First-principles data

formula	symmetry	case	method	remark	result
orthorhombic CaRh2B2	No. 70	-	DFT-PBEsol	-	density of states N(E) averaged over approximately E_F ± 0.2 eV 0.191 states/eV per atom
CrNi5Zn4	P4/mmm	-	HSEsol	-	density of states N(E) averaged over approximately E_F ± 0.2 eV 0.370 states/eV per atom
rhombohedral SrMgAuAg	No. 160	-	DFT-PBEsol	-	density of states N(E) averaged over approximately E_F ± 0.2 eV 0.450 states/eV per atom; average electron speed at the Fermi level 7.401 10⁵ m/s; Voigt–Reuss–Hill shear modulus 21.88 GPa; aggregate Young's modulus Y (VRH) 56.23 GPa; single-crystal elastic constant C11 93.14 GPa; single-crystal elastic constant C12 41.29 GPa
Ag2Cu5	I4/mmm	(101) surface, 8.2 Å film	DFT-PBEsol	-	density of states N(E) averaged over approximately E_F ± 0.2 eV 0.318 states/eV per atom
(10-10) trigonal HfZr2Co3 surface	No. 164	11.5 Å thick film	DFT-r2SCAN	-	density of states N(E) averaged over approximately E_F ± 0.2 eV 0.565 states/eV per atom; near-E_F spin polarization 25.92 %; maximum local spin moment 1.532 Bohr magnetons
(001) orthorhombic Hf5TaRu6 surface	No. 71	20.3 Å thick film	DFT-r2SCAN	-	density of states N(E) averaged over approximately E_F ± 0.2 eV 0.437 states/eV per atom
Mg4Pd5Bi	P4/mmm	(110) surface, 9.1 Å film	DFT-r2SCAN	doubtful	density of states N(E) averaged over approximately E_F ± 0.2 eV 0.410 states/eV per atom
(10-10) hexagonal Sc3Zn4Si2 surface	No. 189	5.6 Å thick film	DFT-HSE06	-	density of states N(E) averaged over approximately E_F ± 0.2 eV 0.337 states/eV per atom
ZnGaSnSb3	Imm2	(100) surface, 8.8 Å film	DFT-PBEsol	-	density of states N(E) averaged over approximately E_F ± 0.2 eV 0.264 states/eV per atom
(100) tetragonal ordered W0.75Mo0.25 surface	No. 139	8.9 Å thick film	HSE12s	-	density of states N(E) averaged over approximately E_F ± 0.2 eV 0.615 states/eV per atom
TaW	Fd-3m	-	GAM	-	density of states N(E) averaged over approximately E_F ± 0.2 eV 0.758 states/eV per atom; average electron speed at the Fermi level 6.221 10⁵ m/s
(010) monoclinic ordered Mg0.5Zn1.5Rh surface	No. 11	4.0 Å thick film	DFT-r2SCAN	doubtful	density of states N(E) averaged over approximately E_F ± 0.2 eV 0.452 states/eV per atom
(11-20) rhombohedral Y2Ni2Se surface	No. 166	7.8 Å thick film	DFT-PBEsol	-	density of states N(E) averaged over approximately E_F ± 0.2 eV 0.705 states/eV per atom; maximum local spin moment 0.000 Bohr magnetons
Ba (elemental barium)	-	(0001) thin film, approximately 14 Å thick	MS-PBEl	-	density of states N(E) averaged over approximately E_F ± 0.2 eV 1.788 states/eV per atom
(11-20) trigonal Y2CuAl3 surface	No. 156	6.6 Å thick film	BEEF-vdW	-	density of states N(E) averaged over approximately E_F ± 0.2 eV 0.796 states/eV per atom
(010) orthorhombic Sc6Au5Ga surface	No. 65	21.4 Å thick film	vdW-DF3-opt1	doubtful	density of states N(E) averaged over approximately E_F ± 0.2 eV 0.758 states/eV per atom
(010) monoclinic Ca2O2Cl3 surface	No. 12	6.0 Å thick film	DFT-HSE06	-	density of states N(E) averaged over approximately E_F ± 0.2 eV 0.438 states/eV per atom
AuAgCu2	Pmmm	(110) surface, 6.6 Å film	DFT-PBEsol	-	density of states N(E) averaged over approximately E_F ± 0.2 eV 0.314 states/eV per atom
(101) tetragonal Nb5W4Al surface	No. 123	12.7 Å thick film	BEEF-vdW	-	density of states N(E) averaged over approximately E_F ± 0.2 eV 0.868 states/eV per atom
(001) tetragonal ordered Zr0.5Ti0.5N surface	No. 141	10.9 Å thick film	DFT-r2SCAN	-	density of states N(E) averaged over approximately E_F ± 0.2 eV 0.410 states/eV per atom
tetragonal AgSn4Sb5	No. 139	-	DFT-HSE06	-	density of states N(E) averaged over approximately E_F ± 0.2 eV 0.439 states/eV per atom
cubic AuInSb	No. 216	-	DFT (LDA)	-	density of states N(E) averaged over approximately E_F ± 0.2 eV 0.574 states/eV per atom; average electron speed at the Fermi level 7.900 10⁵ m/s
trigonal SrYZn2Ga2	No. 164	-	HISS	-	density of states N(E) averaged over approximately E_F ± 0.2 eV 0.311 states/eV per atom
RuAgCu2	-	(11-20) film, about 8 Å thick, with Mg for the outermost Ag	DFT-HSE06	-	density of states N(E) averaged over approximately E_F ± 0.2 eV 0.395 states/eV per atom; near-E_F spin polarization -24.45 %; maximum local spin moment 1.390 Bohr magnetons
NiCu2Al	I-4m2	(100) surface, 9.1 Å film	WC	-	density of states N(E) averaged over approximately E_F ± 0.2 eV 0.464 states/eV per atom
orthorhombic Mg2InBi	No. 59	-	r2SCAN+D4+SOC	doubtful	density of states N(E) averaged over approximately E_F ± 0.2 eV 0.420 states/eV per atom
(110) tetragonal CoNi2Zn surface	No. 123	7.1 Å thick film	optPBE-vdW	-	density of states N(E) averaged over approximately E_F ± 0.2 eV 0.989 states/eV per atom; near-E_F spin polarization -61.08 %; maximum local spin moment 1.861 Bohr magnetons
(100) tetragonal Ta4Ir surface	No. 87	10.7 Å thick film	DFT-PBEsol	-	density of states N(E) averaged over approximately E_F ± 0.2 eV 0.930 states/eV per atom
(100) tetragonal Ta8Pt surface	No. 139	19.2 Å thick film	optB88-vdW	-	density of states N(E) averaged over approximately E_F ± 0.2 eV 0.879 states/eV per atom
tetragonal Pt5PdZn4	No. 123	-	DFT-PBEsol	-	density of states N(E) averaged over approximately E_F ± 0.2 eV 0.428 states/eV per atom; Voigt–Reuss–Hill shear modulus 74.39 GPa; aggregate Young's modulus Y (VRH) 199.7 GPa; single-crystal elastic constant C11 349.0 GPa; single-crystal elastic constant C12 114.8 GPa; single-crystal elastic constant C13 181.2 GPa
(10-10) rhombohedral Sc4AgCu2Ga surface	No. 166	4.0 Å thick film	DFT-PBEsol	-	density of states N(E) averaged over approximately E_F ± 0.2 eV 1.218 states/eV per atom
tetragonal NbNiGe	No. 139	-	DFT-r2SCAN	-	density of states N(E) averaged over approximately E_F ± 0.2 eV 0.688 states/eV per atom